When the band of the Al-O stretch of OH bonded to two Al (mixed with the bend of OH bonded to two Al; the lower in wavenumber of 2 such; one mode per cell) at the reacting site after the step O-H* + Hf(MeCp)2Me(OMe) → O-Hf(MeCp)2(OMe)* + CH4 on hydroxylated α-Al2O3(0001), with 15.3 bridging OH per nm² (1.4 nm² cell) is calculated with r2SCAN+rVV10 (remark: the product may have lower forms), the mean bond distance of the stretching bonds is 1.825 Å and the interatomic force constant along the bond axis, from the Cartesian Hessian is 10.1 eV/Å².